[HSE06] wurtzite AlN (P63mc, hexagonal), aluminum-site germanium next to nitrogen-site carbon, charge +1, spin 1/2, about Cs symmetry, nucleus: N with 4 Al at 1.86 to 1.91 Å, 3.15 Å from the atom with the most spin, mean of 2 alike: smallest-magnitude principal value of the ¹⁴N hyperfine tensor = 0.48 MHz, intermediate-magnitude principal value of the ¹⁴N hyperfine tensor = 0.52 MHz, largest-magnitude principal component of the nitrogen-14 hyperfine interaction = 5.21 MHz, part of the ¹⁴N hyperfine constant a_iso due to core-electron spin polarization = -1.43 MHz